With LDA, we obtain for PtPd3 [Pm-3m] (on the lattice of PtNi3) (remark: without LO-TO splitting) a maximum zone-center phonon frequency (no LO-TO splitting) of 383 cm⁻¹. With HSE06, we obtain for PtZnF₄ [I4̄] a theoretical smallest direct gap of 2.890 eV. Calculations on CaMgLa₂ [Fm3̄m] with HSE06 yield a theoretical E_gap of 0.00 eV. Calculations on Sc4Ga7Si [Cm] with PET-OMAD-S (machine-learned potential) yield a G_Hill of 26.19 GPa, a VRH-averaged elastic modulus E of 70.53 GPa, a highest phonon frequency at q = 0 for the cell used in the calculation of 266.0 cm⁻¹, a mixing enthalpy with respect to Cmcm ScSi₂ and Cmcm ScGa₂ of 24.58 meV atom⁻¹, a ν_VRH of 0.346 and a polycrystalline longitudinal sound velocity of 4.510 km/s. Calculations on Ga₇P₂Sb₅ [R3m] with PBEsol+D3(BJ) (remark: doubtful: it includes the strain energy of another functional's geometry) yield a ΔE_f of -0.08 eV atom⁻¹. With r2SCAN, we obtain for Au₂AgIn [P4/mmm] a calculated density of 13.60 g/cm^3, a mean nearest-neighbor separation of 2.860 Å, a unit cell dimension a of 3.616 Å, a unit-cell parameter c of 5.758 Å and an average distance from the In site to its 12 nearest neighbors of 3.045 Å. Calculations on YGaTe₂ [Amm2] with HSEsol yield a theoretical E_gap of 0.50 eV. Calculations on BeCdO2 [I-42d] (at 6 GPa) with PBEsol+D3(BJ)-ATM yield a static dielectric constant κ of 11.4. With r2SCAN, we obtain for Ti2W3 [R-3m] a ρ(300 K) of 28.0 μΩ-cm. Calculations on RbAg₃Te₂ [P3̄m1] with rMS-RPBEl yield a ΔE_f of -0.41 eV atom⁻¹. Calculations on Ni₄AuGa₃ [P4/mmm] with PBEsol+DMFT yield a theoretical E_gap of 0.00 eV. With r²SCAN+rVV10, we obtain for Nb₆InSn [Pm3̄] (-2% strain applied along the [001] axis) an electronic DOS in a window of about ±0.2 eV centered on the Fermi energy of 1.325 states/eV per atom and a uniaxial stress (+ tensile, − compressive) of -3.421 GPa.